H-passivated Ge(100)-(2×1), each dimer atom bonded to one H, reaction Ge-H* + GaMe3 → Ge-GaMe2* + CH4 (ligand exchange on a hydrogen-ended surface), 1.28 nm² supercell / HSE06-D3(BJ)//r²SCAN+rVV10 (remark: not checked against measurements) / energy barrier measured from the adsorbed state: 0.93 eV / apparent barrier referenced to separated reactants: 0.29 eV / reverse activation energy from the adsorbed products: 1.72 eV / maximum uphill energy along the full pathway through desorption, from any state to any later one: 0.93 eV